{"compound": "Mg2SO", "space_group": "P4/mmm", "system": "(110) face, 14.6 Å film", "method": "PBE0@PBE", "electron affinity [eV]": 2.04}
{"compound": "InGaAs2", "space_group": "P3m1", "system": "(11-20) surface, 4.2 Å film", "method": "HSE03", "electron affinity [eV]": 3.50}
{"compound": "AlGaAs2", "space_group": "R3m", "system": "(11-20) face, 6.0 Å film", "method": "HSE06", "electron affinity [eV]": 4.73}
{"compound": "BSb", "system": "(110)-oriented film, about 8 Å thick", "method": "r²SCAN", "electron affinity [eV]": 4.54}
{"compound": "alpha-SnO", "space_group": "P4/nmm", "system": "2D form, 3 layers", "method": "rev-vdW-DF2", "electron affinity [eV]": 3.98, "experimental value": "SnO (P4/nmm): electron affinity = 3.8 eV (printed film about 4 nm thick, UPS)"}
{"compound": "B4 MgO", "system": "(10-10) face, 8.6 Å film", "method": "LAK", "electron affinity [eV]": 2.44, "experimental value": "MgO (Fm-3m): electron affinity = 1 eV"}
{"compound": "HgSe", "system": "(110)-oriented film, about 9 Å thick, with S for the outermost Se", "method": "HSE06", "electron affinity [eV]": 4.68}
{"compound": "W3Te2S4", "system": "2D form", "method": "PBE", "electron affinity [eV]": 3.52}